Simulation summary

According to r²SCAN ΔSCF on r²SCAN+rVV10 geometries, a surface Y atom (bonded to 5 O, and to S of the adsorbate; 1.5 Å below the adsorbate-free surface's top heavy atom) beside reacted EtSH (split into C2H5S (on Y) and H (on O)) on hydroxylated (111) surface of bixbyite-type Y₂O₃ with a bridging OH coverage of 3.1 nm⁻² (adsorbed at an areal density of 0.52/nm²) (remark: its lab check passed, but had no case like this; its calibration, in a metal, may not carry over; other products may be lower; less sure for a transition metal in a compound) has a binding energy Eb of the yttrium 3d5/2 level with respect to the vacuum level of the surface without adsorbates (calibrated to one measured line) of 160.23 eV.